| Formula | Space group | Theory | Estimated energy of the Eu(II) 5d → 4f emission transition [eV] |
|---|---|---|---|
| SrAl₂Se₄ | No. 66 | an estimate of Eu²⁺'s light (r2SCAN+U ΔSCF and a learned potential's force constants, scaled to measurement) | 2.75 |
| fluorite-type barium bromide | - | an estimate of Eu²⁺'s light (r2SCAN+U ΔSCF and a learned potential's force constants, scaled to measurement) | 3.14 |
| Rb₂LiPS₄ | No. 134 | an estimate of Eu²⁺'s light (r2SCAN+U ΔSCF and a learned potential's force constants, scaled to measurement) | 2.13 |
| Rb₂SiF₆ (rubidium hexafluorosilicate) | No. 225 | an estimate of Eu²⁺'s light (r2SCAN+U ΔSCF and a learned potential's force constants, scaled to measurement) | 3.73 |
| RbSrBr₃ | No. 62 | an estimate of Eu²⁺'s light (r2SCAN+U ΔSCF and a learned potential's force constants, scaled to measurement) | 2.89 |
| Sr₅Br₈Cl₂ | No. 85 | an estimate of Eu²⁺'s light (r2SCAN+U ΔSCF and a learned potential's force constants, scaled to measurement) | 2.93 |
| KNaSiO₃ | No. 4 | an estimate of the light of Eu²⁺ (r2SCAN+U ΔSCF, scaled to measurement, and a learned potential's force constants for a structure that it relaxed and DFT didn't) | 2.40 |
| K4NaAlS4 | I-4 | an estimate of Eu²⁺'s light (r2SCAN+U ΔSCF and a learned potential's force constants, scaled to measurement) | 0.91 |
| CsKSi₂H₆ | No. 166 | r2SCAN+U ΔSCF estimate, scaled to measurement (by force constants at a structure that a learned potential relaxed and DFT didn't) | 2.19 |
| SrBeF₄ (strontium fluoroberyllate) | No. 14 | an estimate of Eu²⁺'s light (r2SCAN+U ΔSCF and a learned potential's force constants, scaled to measurement) | 3.17 |
| Sr₂MgBr₆ | No. 14 | an estimate of Eu²⁺'s light (r2SCAN+U ΔSCF and a learned potential's force constants, scaled to measurement) | 3.04 |
| CaSiN₂ (calcium silicon nitride) | No. 19 | an estimate of Eu²⁺'s light (r2SCAN+U ΔSCF and a learned potential's force constants, scaled to measurement) | 2.03 |
| Rb₆Sr₃P₄S₁₆ | No. 120 | an estimate of Eu²⁺'s light (r2SCAN+U ΔSCF and a learned potential's force constants, scaled to measurement) | 2.10 |
| monticellite (calcium magnesium orthosilicate) | No. 62 | an estimate of Eu²⁺'s light (r2SCAN+U ΔSCF and a learned potential's force constants, scaled to measurement) | 1.98 |
| Sr2PO3N | C2/m | an estimate of Eu²⁺'s light (r2SCAN+U ΔSCF and a learned potential's force constants, scaled to measurement) | 2.32 |